Simulation summary

compound & space group & system & method & result & lab value \\
\hline
monoclinic SnRhTe & P21/c & at 1 GPa & HSE06 & lattice constant a 6.658 Å; lattice constant b 6.588 Å; lattice constant c 6.749 Å; density 8.827 g/cm³; mean distance to the nearest neighbour 2.610 Å; shortest distance from Rh to its first shell of neighbours 2.590 Å & - \\
tetragonal Cu4AuCa2As3 & P-4m2 & +1.2% biaxial strain in the (001) plane & r2SCAN & lattice constant a 4.196 Å; lattice constant c 10.18 Å; density 7.003 g/cm³; mean distance to the nearest neighbour 2.569 Å; shortest distance from Cu to its first shell of neighbours 2.326 Å; longest distance from Cu to its first shell of neighbours 2.527 Å & - \\
monoclinic Pd5Fe2 & C2/c & -1.6% uniaxial strain along [010] & PBEsol & lattice constant a 12.11 Å; lattice constant b 4.565 Å; lattice constant c 7.032 Å; density 11.03 g/cm³; mean distance to the nearest neighbour 2.612 Å; shortest distance from Pd to its first shell of neighbours 2.603 Å & - \\
Co2Ni2CuAl5 & P2/m & - & r2SCAN & lattice constant a 6.404 Å; lattice constant b 2.823 Å; lattice constant c 6.503 Å; density 6.127 g/cm³; mean distance to the nearest neighbour 2.462 Å; β of the conventional cell 90.90 ° & - \\
Zr2TiMoSi4 & Pm & - & r2SCAN & lattice constant a 5.134 Å; lattice constant b 3.726 Å; lattice constant c 6.694 Å; density 5.692 g/cm³; mean distance to the nearest neighbour 2.526 Å; β of the conventional cell 92.05 ° & - \\
monoclinic PdZr3Si3 & C2/m & - & r2SCAN & lattice constant a 10.17 Å; lattice constant b 3.905 Å; lattice constant c 12.97 Å; density 6.375 g/cm³; mean distance to the nearest neighbour 2.547 Å; β of the conventional cell 110.1 ° & - \\
monoclinic ordered Mg0.4Cd0.4Hg0.2Te & Cm & - & r2SCAN & lattice constant a 15.26 Å; lattice constant b 4.624 Å; lattice constant c 11.30 Å; density 5.326 g/cm³; mean distance to the nearest neighbour 2.809 Å; β of the conventional cell 119.5 ° & - \\
rhombohedral COSe & R3m & at 2 GPa & HSE06+D3 & lattice constant a 6.022 Å; lattice constant c 5.814 Å; density 2.919 g/cm³; mean distance to the nearest neighbour 1.338 Å; shortest distance from C to its first shell of neighbours 1.159 Å; longest distance from C to its first shell of neighbours 1.159 Å & - \\
Ta2Nb4As3Bi3 & Cm & - & r2SCAN & lattice constant a 12.89 Å; lattice constant b 3.608 Å; lattice constant c 10.89 Å; density 10.84 g/cm³; mean distance to the nearest neighbour 2.684 Å; β of the conventional cell 106.4 ° & - \\
Pt5Ga3 & Pbam & - & r2SCAN & lattice constant a 5.527 Å; lattice constant b 10.92 Å; lattice constant c 3.945 Å; density 16.52 g/cm³; mean distance to the nearest neighbour 2.574 Å; shortest distance from Ga to its first shell of neighbours 2.530 Å & - \\
tetragonal NiV & P4/mmm & - & r2SCAN & lattice constant a 2.498 Å; lattice constant c 3.709 Å; density 7.863 g/cm³; mean distance to the nearest neighbour 2.498 Å & - \\
Cu2CdSnSe4 & C2 & - & r2SCAN & lattice constant a 8.205 Å; lattice constant b 11.69 Å; lattice constant c 5.801 Å; density 5.691 g/cm³; mean distance to the nearest neighbour 2.466 Å & Cu2CdSnSe4 (tetragonal, I-42m): density = 5.75 g/cm³ \\
rhombohedral ordered Ga0.75Al0.25P0.625Sb0.375 & R3m & - & r2SCAN & lattice constant a 4.042 Å; lattice constant c 79.58 Å; density 4.391 g/cm³; mean distance to the nearest neighbour 2.414 Å; shortest distance from P to its first shell of neighbours 2.349 Å; longest distance from P to its first shell of neighbours 2.444 Å & - \\
HfZrSnTe6 & P3m1 & - & r²SCAN+rVV10 & lattice constant a 4.028 Å; lattice constant c 20.34 Å; density 6.704 g/cm³; mean distance to the nearest neighbour 2.913 Å; shortest distance from Zr to its first shell of neighbours 2.915 Å; longest distance from Zr to its first shell of neighbours 2.916 Å & - \\
orthorhombic In2B3N4As & Imm2 & +4.5% biaxial strain in the (001) plane & r²SCAN+D3(BJ) & lattice constant a 2.818 Å; lattice constant b 3.062 Å; lattice constant c 28.28 Å; density 5.347 g/cm³; mean distance to the nearest neighbour 1.784 Å; shortest distance from In to its first shell of neighbours 2.080 Å & - \\
tetragonal Ir2FeMo & P4/mmm & -1.2% uniaxial strain along [001] & r2SCAN & lattice constant a 3.794 Å; lattice constant c 3.728 Å; density 16.59 g/cm³; mean distance to the nearest neighbour 2.660 Å; shortest distance from Mo to its first shell of neighbours 2.660 Å; longest distance from Mo to its first shell of neighbours 2.683 Å & - \\